Task: estimate the PBEsol+SOC result for Ta in Pm-3n.
Answer: electronic DOS in a window of about ±0.2 eV centered on the Fermi energy 1.089 states/eV per atom

Task: estimate the rev-vdW-DF2 result for AsS in Fm3̄m.
Answer: electronic DOS in a window of about ±0.2 eV centered on the Fermi energy 0.669 states/eV per atom, average Fermi velocity 11.25 10⁵ m/s and ΔE (vs. C2/c phase) 270.0 meV atom⁻¹

Task: estimate the WC result for W₂Nb₃Ni in Pmmm.
Answer: electronic DOS in a window of about ±0.2 eV centered on the Fermi energy 0.873 states/eV per atom

Q: What does TASK give for TaIr2 in Cmcm?
A: The electronic DOS in a window of about ±0.2 eV centered on the Fermi energy is 0.502 states/eV per atom.

Q: What does r2SCAN+rVV10 give for Mo₂WSe₆ in C2/m?
A: The electronic DOS in a window of about ±0.2 eV centered on the Fermi energy is 0.511 states/eV per atom.

Q: What does PBEsol give for MoAs₂ in C2/m (+3.6% (001) biaxial strain)?
A: The electronic DOS in a window of about ±0.2 eV centered on the Fermi energy is 0.450 states/eV per atom, the elastic strain energy is 35.74 meV atom⁻¹ and the average in-plane stress (tensile positive) is 8.916 GPa.

Q: What does r2SCAN+SOC give for Nb₅WCo₄ in P4/mmm (+1.5% uniaxial strain parallel to [001])?
A: The electronic DOS in a window of about ±0.2 eV centered on the Fermi energy is 1.118 states/eV per atom.

Task: estimate the HSE06 result for ZrVCu₂Ge₄ in P4mm.
Answer: electronic DOS in a window of about ±0.2 eV centered on the Fermi energy 0.145 states/eV per atom